{"compound": "Al5GaAs6", "space_group": "#21", "method": "HSE", "computed band gap [eV]": 2.12}
{"compound": "Pd", "space_group": "#225", "system": "(110) biaxial strain, ε = +1.6%", "method": "HSE", "computed band gap [eV]": 0.00, "experiment": "unstrained Pd (Fm-3m): band gap = 0 eV (a metal, no gap)"}